[HSE06+D3] C10H14MgN4O8 (space group No. 2), at a pressure of 2 GPa: computed direct gap Eg,dir = 4.728 eV
[GGA-PBEsol] intermetallic V7Ir (space group No. 139): volume per atom = 12.9 Å³/atom
[r2SCAN-L] copper silicide (Cu7Si2) (space group No. 164): average DOS within approximately ±0.2 eV of the Fermi level = 0.243 states/eV per atom
[GGA-PBEsol] Cm3CdO4 (space group No. 166): lattice constant a = 6.907 angstrom, lattice parameter c = 8.554 angstrom, mass density = 12.94 g/cm3, ⟨dNN⟩ = 2.451 angstrom